With transition-state theory on r²SCAN+rVV10, we obtain for the reaction Si-O + HF → Si-F + H-O of one molecule with one Si-O bond in amorphous-phase Na$_{2}$Si$_{2}$O$_{5}$ (at one 1.64 Å bond picked as typical, with the attacked Si bonded to 4 O, and the leaving O to 2 Si at an angle of 130° to the bond) (remark: not checked against measurements; a learned potential made the glass; other bonds change too; may be several orders of magnitude too high; the search is unsure in glasses with a metal; the highest of 2 saddles; includes the molecule's move from another atom, where it may react more easily; no tunnelling or back reaction) a log10 of the rate constant in s⁻¹ (once the molecule is beside the bond, 25 °C) of -18.6. Calculations on outward diffusion of F at the Al/Ru-terminated RuAl(110) surface (the most weakly bound atom of an adsorbed layer of 5.3 F atoms/nm² (4 per cell), with the others left on the surface, from its most stable site up to 2.15 Å deep to that on the surface) with RPBE + harmonic transition-state theory on rescaled rev-vdW-DF2 geometries and vibrations (remark: not checked against measurements; almost no barrier, so only a formal rate) yield a log10 of the rate constant in s⁻¹ (200 °C) of 12.9, a log10 of the rate constant in s⁻¹ (300 °C) of 12.9 and a log10 of the rate constant in s⁻¹ (400 °C) of 12.9. With rev-vdW-DF2 + harmonic transition-state theory, we obtain for outward N diffusion at the mixed Si/Ti-terminated (131) surface of C54-TiSi$_{2}$ (axes a < b < c, 1.4 N atoms/nm², from its most stable site up to 2.15 Å deep to that on the surface) (remark: not checked against measurements; almost no barrier, so only a formal rate) a log10 of the rate constant in s⁻¹ (200 °C) of 12.9, a log10 of the rate constant in s⁻¹ (300 °C) of 12.9 and a log10 of the rate constant in s⁻¹ (400 °C) of 12.9. With transition-state theory on r²SCAN+rVV10, we obtain for the reaction Si-O + HBr → Si-Br + H-O of one molecule with one Si-O bond in amorphous silicon oxycarbide with 9% C and no H (modelled as Si42C10O64) (at one 1.67 Å bond picked for a low product, with the attacked Si bonded to 4 O, and the leaving O to 2 Si at an angle of 133° to the bond) (remark: not checked against measurements; the glass is a bond-switching model; may be several orders of magnitude too high; no tunnelling or back reaction) a log10 of the rate constant in s⁻¹ (once the molecule is beside the bond, 25 °C) of -1.0 and a log10 of the rate per bond in s⁻¹ (in equilibrium with the gas at 1 bar, 25 °C) of -1.0.